DFT results

r2SCAN run on monoclinic TlRu2VO8 [C2, No. 5] finished: net magnetic moment μ = 0.0 μB/atom
HSEsol run on Cs2NaAgBr6 [I4/mmm] finished: enthalpy of formation = -1.2 eV/atom
DD-r2SCANH with spin-orbit coupling run on cubic SrHfO3 finished: energy by which the lowest direct gap exceeds the band gap with the DD-r2SCANH functional = 0.19 eV
r2SCAN+rVV10 run on Li2MnF5 [P-1] finished: net magnetic moment μ = 0.5 μB/atom